Simulation summary

crystal  space group  system  functional  remark  result
Cu$_2$O(100) with a bridging OH density of 5.6 nm⁻², as a model of the native oxide on Cu  -  reaction O-H* + Hf(NMe2)4 → O-Hf(NMe2)3* + HNMe2 (Hf(NMe2)4 = tetrakis(dimethylamido)hafnium) at a full inhibitor layer of bis(dimethylamino)dimethylsilane (bound by SiMe2(NMe2)2 + H* → SiC4H12N* + C2H7N; 1.4 per nm²), less one molecule per cell,, 1.43 nm² periodic slab model  HSE06-D3(BJ)//r2SCAN+rVV10  not checked against measurements; an unconfirmed saddle  E$_{TS}$ relative to the separated reactants -1.54 eV; activation barrier relative to the adsorbed state 0.10 eV
polar orthorhombic (Pca21) Hf0.5Zr0.5O2 with Ce on 6.25% of the cation sites  -  (001) film at +1% biaxial strain, one quasi-random Hf15Zr15Ce2O64 cell  DFT (LDA)  not checked against measurements  calculated energy band gap (counting any defect levels) 2.1 eV
amorphous In-Zn-O with In:Zn = 5:1  -  O atom (bonded to 3 In and 1 Zn; 3.59 Å from the defect) at an O vacancy (charge 0; the missing O was bonded to 1 In and 2 Zn; nearest metals In at 1.7 Å, Zn at 1.7 Å, Zn at 2.6 Å, In at 3.5 Å and In at 3.6 Å)  DFT-r2SCAN  such values missed their lab check; a learned potential made the glass; the sign means little, as η is near 1  C_Q (e²qQ/h) of ¹⁷O -1.96 MHz; asymmetry η$_Q$ of the quadrupole coupling tensor 0.93
Cu_4 supported on hydroxylated α-Al$_2$O$_3$ (0001) with 15.3 bridging OH/nm²  -  most favorable adsorption geometry found, cluster unreacted with the surface  DFT-PBEsol  the same calculation in r2SCAN+rVV10 missed its lab check  energy gain per atom on clustering of isolated adatoms (positive if clustering is favourable) 1.31 eV; E$_{detach}$ (one atom to an isolated adatom) 2.13 eV; energy per atom relative to the bulk metal 1.83 eV; binding energy per atom relative to free atoms (positive = bound) 2.24 eV; ΔE of fission into supported clusters of size 2 and 2 1.22 eV
hexagonal boron nitride  -  interstitial chlorine atom  DFT-HSE06  a lower state may be missing; this method missed its lab check on levels  emission FWHM at 300 K for electron capture in charge state 0 0.80 eV
amorphous phase of In-Ga-Zn-O with 3:2:1 cation stoichiometry  -  In atom (bonded to 6 O; 3.79 Å from the defect) at an O vacancy holding one H (charge -1; as H on metal; the missing O was bonded to 2 In and 2 Ga; nearest metals In at 2.0 Å, In at 2.3 Å, Ga at 2.3 Å, Ga at 2.3 Å and In at 2.9 Å)  LAK on r2SCAN geometries  such values missed their lab check, which had only other elements; a learned potential made the glass; it may ionize in a larger cell; metals trap two of the electrons, and in HSE06 such forms are almost never as stable as charge +1  ¹¹⁵In NQCC (C_Q) 215 MHz
m-hafnia  -  scandium substitutional on hafnium neighboring a silicon substitutional on hafnium, charge -1, C1 symmetry, atom: the defect's Si, with 4 O as neighbours  DFT-r2SCAN  -  ω$_E$ (stiffest axis, all other atoms clamped) 629 1/cm; ν̃_E (intermediate-stiffness axis, all other atoms fixed) 590 1/cm; single-atom vibrational frequency in the softest direction with all other atoms frozen 521 1/cm
aqueous [VF5(H2O)]  -  octahedral, singlet  ωB97M-V/SMD//B3LYP-D4 with no outer waters  -  minimum V–F Wiberg bond order 0.83; highest vanadium–fluorine Wiberg bond order 0.93; V–OH2 Wiberg bond index 0.32
ZrNiH  Cmcm  r2SCAN structure, axes a < c < b  HSE06 + Boltzmann transport with a constant relaxation time  the same calculation in r2SCAN missed its lab check on Hall coefficients for a constant mean free path; so anisotropic that a polycrystal's value can lie far from the mean  ordinary low-field Hall coefficient R$_H$ for B ∥ a at 295 K (negative for electrons) -0.024 ×10⁻¹⁰ m³/C; ordinary Hall effect (OHE) coefficient in a weak b-axis magnetic field at 295 K (negative for electrons) 0.555 ×10⁻¹⁰ m³/C; 295 K low-field ordinary Hall coefficient (B along c, electrons negative, holes positive) 2.21 ×10⁻¹⁰ m³/C; direction-averaged ordinary low-field Hall coefficient R$_H$ at 295 K (negative for electrons) 0.914 ×10⁻¹⁰ m³/C
Ge(001)-(2×1), bare except at the reaction site  -  reaction SnCl3* → SnCl2* + Cl* (decomposition of an adsorbed fragment; the group's Cl moves to a surface Ge atom that is bonded to its site, and its Sn atom bonds to a surface Ge atom that is bonded to its site) at neighbouring atoms of two dimers in one row (Ge-SnCl3 and Ge-Cl), 2.56 nm² simulation cell  r2SCAN+rVV10  the reference surface relaxed to a lower form; the saddle covers only part of the step; the saddle may be that of another motion; the surface rearranged as it relaxed  d(Cl–Ge) at the TS (bond formed) 5.31 Å; d(Sn–Ge) at the TS (bond formed) 4.99 Å; TS bond length of the Sn–Cl bond that is cleaved 2.38 Å; lower limit of the transition-state imaginary frequency 24 1/cm
low-density amorphous structure of InGaZnO$_4$ at 4.75 grams per cubic centimetre  -  O atom (bonded to 1 In and 2 Ga; 2.83 Å from the defect) at an O vacancy holding one H (charge +1; as H on metal; the missing O was bonded to 2 In, 1 Ga and 1 Zn; nearest metals Zn at 2.1 Å, Ga at 2.2 Å, In at 2.6 Å, In at 2.7 Å and Ga at 3.3 Å)  HSE06 on r2SCAN geometries  such values missed their lab check; a learned potential made the glass  C_Q (e²qQ/h) of ¹⁷O 3.62 MHz
suspended 6-cation-layer-thick TiO$_2$ membrane cut parallel to the (001) plane of anatase (I41/amd)  -  in-plane lattice constants optimized, areas taken before relaxation, unpassivated  PBEsol on r2SCAN+rVV10 geometries  not checked against measurements  surface energy per unit area (mean of both faces) 0.8 J m⁻²; absolute vacuum-level difference between the two surfaces 0.00 eV
NbH3Cp2 adsorbed on Si-terminated NbSi2(10-12)  -  -  rev-vdW-DF2  -  d$_{min}$(H–Si), adsorbate H to surface Si 1.74 Å; d$_{min}$(H–Nb), adsorbate H to surface Nb 2.00 Å; longest niobium-carbon bond length in the adsorbate 2.41 Å; longest C-C bond length in the adsorbate 1.43 Å; longest niobium-hydrogen bond length in the adsorbate 1.90 Å
the aqueous equilibrium [Zn(H2O)6]²⁺ + CHN4⁻ ⇌ [Zn(CHN4)(H2O)5]⁺ + H2O  -  ligand, in any protonation state: tetrazolate  PBE0-D3(BJ)/SMD//B3LYP-D4 with 12 explicit outer waters  the same calculation in ωB97M-V/SMD missed its lab check; the method's mean absolute error on like measurements is 2.2 log units  log K for binding at 25 °C 4.9
NiSi2  Fm-3m  B migration by the vacancy mechanism, path: the lowest for long-range travel, on Si's site, paired with a vacancy of Si  DFT-r2SCAN  not checked against measurements  lowest principal value of the elastic dipole difference, saddle point minus orientation-averaged ground state (positive = expansive) -4.4 eV; intermediate principal value of the saddle-point elastic dipole tensor relative to the orientation-averaged ground state (positive = expansive) -3.3 eV; maximum eigenvalue of the elastic dipole difference P$_{saddle}$ − ⟨P$_{gs}$⟩, with ⟨ ⟩ the average over orientations (positive = expansive) 3.1 eV
SiHCl$_3$ on Ru(0001) precovered with 0.25 ML O in hcp sites, (2×2) cell  -  coverage 0.99 per nm², reacted: split into SiCl2 (on O and Ru), H (on Ru) and Cl (on Ru), 1 Si-H and 1 Si-Cl bonds opened  r2SCAN+rVV10  not checked against measurements  reactive adsorption energy from the gas (negative if exothermic) -2.98 eV